First-principles data

At the r²SCAN level, the (110) surface of Sc3Se [Pnma] shows a work function of 3.2 eV.

According to r²SCAN, the (0001) surface of Ni2ZnGe2 [P-3m1] (no spin) has a work function of 5.0 eV.

According to r²SCAN+rVV10, the (011) surface of V3C2 [Cmcm] has a work function of 4.1 eV.

According to r²SCAN+rVV10, the hexagonal LuPt2Cu3 (10-10) surface [P6/mmm] has a work function of 3.7 eV.